First-principles data

At the r2SCAN level, an In atom (bonded to 5 O; 2.93 Å from the defect) at interstitial H (charge -1; as a hydroxyl; nearest metals In at 2.6 Å, In at 2.7 Å, In at 2.9 Å, In at 2.9 Å and Ga at 3.2 Å) in a-InGaZnO (In:Ga:Zn = 3:2:1) (remark: not checked against measurements; a learned potential made the glass; it may ionize in a larger cell; metals trap two of the electrons, and in HSE06 such forms are almost never as stable as charge +1; without the cell's charged background, about 0.2 eV higher per unit of positive charge; with the core hole its sign may differ) shows an initial-state In 1s binding-energy shift (relative to its element's mean in the defect-free film) of 0.43 eV and an initial-state In 1s binding-energy shift (relative to the same atom without the defect) of 0.09 eV.
According to r2SCAN, an In atom (bonded to 5 O and 1 H; to 6 O without the defect; 2.03 Å from the defect) at an O vacancy holding one H (charge +1; as H on metal; the missing O was bonded to 3 In; nearest metals In at 2.0 Å, In at 2.2 Å, In at 2.3 Å, Ga at 3.2 Å and Zn at 3.6 Å) in amorphous InGaZnO4 of low density (4.75 g/cm³) (remark: not checked against measurements; a learned potential made the glass; without the cell's charged background, about 0.2 eV higher per unit of positive charge; with the core hole its sign may differ) has an initial-state In 1s binding-energy shift (relative to its element's mean in the defect-free film) of 0.02 eV and an initial-state In 1s binding-energy shift (relative to the same atom without the defect) of 0.60 eV.